Calculated properties

Formula  Space group  Case  Method  Remark  Result
clean AlN(11-20)  -  reaction GeH4(g) → GeH3* + H* (dissociative adsorption; GeH3 goes to the N atom and H to the Al atom) at two bonded surface atoms (bare Al and bare N), 1.07 nm² cell  transition-state theory on HSE06-D3(BJ)//r2SCAN+rVV10  r2SCAN+rVV10 missed its lab check on barriers  log_10 r for barrier crossing from the gas phase (r in s⁻¹ per unoccupied site, p = 1 Torr, T = 1100 °C) 2.3; log_10 r for barrier crossing from the gas phase (r in s⁻¹ per unoccupied site, p = 1 Torr, T = 1350 °C) 2.4; log_10 r for barrier crossing from the gas phase (r in s⁻¹ per unoccupied site, p = 1 Torr, T = 1600 °C) 2.4; log10(k/s⁻¹) from the adsorbed state at 1100 °C 9.5; log10(k/s⁻¹) from the adsorbed state at 1350 °C 9.8; log10(k/s⁻¹) from the adsorbed state at 1600 °C 10.0
amorphous oxide of In and Ga in the atomic ratio 1:5  -  Ga atom (bonded to 4 O; 3.99 Å from the defect) at an O vacancy holding one H (charge +1; as H on metal; the missing O was bonded to 1 In and 2 Ga; nearest metals Ga at 2.0 Å, In at 2.1 Å, Ga at 3.0 Å, Ga at 3.1 Å and Ga at 3.6 Å)  LAK on r2SCAN geometries  such values missed their lab check; a learned potential made the glass  ⁷¹Ga quadrupole coupling C_Q (eQV_zz/h) 22.2 MHz
ruthenium  No. 194  ordered Cd-for-Ru substitution (1 per 16 Ru sites), cell formula Ru15Cd, SG P-6m2, charge 0  r2SCAN  good to about 1 Å³  ΔV per Cd atom vs. the undoped host 5.1 Å³
gas-phase dissociative electron capture by [NbCl5(py)] producing Cl⁻ and neutral [NbCl4(py)]  -  py: pyridine  r2SCAN-D4//ωB97X-D3(BJ)  not checked against measurements  thermochemical threshold at 0 K -0.38 eV
alpha-Al2O3  R-3c  interstitial Ag, charge +2, spin 1/2, about Ci symmetry, nucleus: Ag with 6 O at 2.07 to 2.18 Å and 2 Al at 2.30 Å, part of the defect and with the most spin  r2SCAN on HSE06 geometries  transition-metal guests' couplings missed their lab check; the orbital term is left out, and may be large  b(¹⁰⁷Ag) (A∥ = a + 2b) 29.8 MHz
cubic aluminum arsenide  -  C at the As position (C_As), charge -1, Td symmetry, local vibrational mode: the 4th highest of 4, mostly of atoms other than the defect's C, 3-fold degenerate, in a phonon gap  r2SCAN  its lab check passed, but had no case like this  harmonic frequency 257 cm-1; harmonic vibrational wavenumber after ¹²C → ¹³C isotopic substitution of the defect's C 256 cm-1
single Mn adatom on 1.5% biaxially tensile-strained Au(111)  -  -  r2SCAN+rVV10  -  minimum adatom–Au distance in the ground-state adsorption geometry 2.56 Å; height above the topmost atom of the clean surface at the most stable adsorption site 1.78 Å; Bader partial charge at the energetically preferred site 0.86 e; abs(m_s) of the adatom from Hirshfeld partitioning, lowest-energy adsorption site 4.78 μ_B; ΔE(hcp − fcc) -0.004 eV
regular Si-Si bond adjacent to the SiO2-on-relaxed-Si0.5Ge0.5(001) interface  -  0.7 Å into the Si0.5Ge0.5 from interface 2, total charge 0, reaction: Si-Si + HF → Si-F + H-Si  r2SCAN  one path at one site in one model; not checked against measurements  E_a,fwd 1.50 eV; activation energy for the reverse reaction, E_a,r 1.72 eV; reaction energy, ΔE -0.22 eV
RuAl  Pm-3m  C-N pair (interstitial C and interstitial N), CsCl type structure, 108-site supercell, 2.38 Å apart, sharing 1 host neighbour, C beside 2 Al and 4 Ru, N beside 2 Al and 2 Ru  r2SCAN  -  V_rel(pair) − ΣV_rel(isolated defects) 0.5 Å³; largest shift in position of any host atom 0.50 Å; q_Bader(C) -1.41 e; closest C-Al contact 1.91 Å; q_Bader(N) -1.61 e; closest N-Al contact 1.80 Å
polar orthorhombic (Pca21) Hf0.75Zr0.25O2 with La on 12.5% of the cation sites and compensating vacancies on 3.12% of the O sites  -  stress-free, one Hf21Zr7La4O62 SQS, most favourable unconstrained ferroelectric reversal path identified in a cell of 32 f.u.  r2SCAN+rVV10  -  transition-state volume per cation 34.61 Å³; computed electronic band gap (at the transition state) 4.14 eV
rhombohedral BTO  -  Rh at the Ti position (Rh_Ti)  HSE06  a charge may not be stable; less sure for a partly filled d or f shell; the host's gap is unsure  double donor level (2+/+) above E_v 0.63 eV; double donor level (2+/+) below E_c 3.53 eV
amorphous oxide of In and Ga in the atomic ratio 1:1  -  O atom (bonded to 2 In and 1 Ga; 3.10 Å from the defect) at an O vacancy (charge 0; the missing O was bonded to 3 In and 1 Ga; nearest metals Ga at 1.5 Å, In at 2.0 Å, In at 2.4 Å, In at 2.5 Å and Ga at 3.5 Å)  LAK on r2SCAN geometries  such values missed their lab check; a learned potential made the glass  C_Q(¹⁷O) 4.18 MHz